Calculated properties

At the r²SCAN level, La3AlCl3 (Pm-3m) (no spin) shows a formation energy per atom of -1.8 eV/atom.
At the r²SCAN level, Ca(ClO2)2 (Ccce) shows a formation energy per atom of -0.9 eV/atom. In the lab, Ca(ClO2)2 (phase not stated) shows a formation enthalpy of -162.1 kcal/mol, or -1.004 eV/atom (298 K).
At the GGA-PBE level, orthorhombic LaInO3 (Pnma) shows a formation energy per atom of -2.5 eV/atom.
At the r²SCAN+rVV10 level, CsLuO2 (P63/mmc) shows a formation energy per atom of -2.9 eV/atom.
According to r²SCAN, Cs2NaFeF6 (Fm-3m) has a formation energy per atom of -2.9 eV/atom.
At the r²SCAN level, PtGeS (R3) shows a formation energy per atom of -0.7 eV/atom.
According to r²SCAN, Li3W2N4 (R-3m) has a formation energy per atom of -0.7 eV/atom.
At the r²SCAN level, Pd3Bi (I4/mmm) shows a formation energy per atom of -0.2 eV/atom.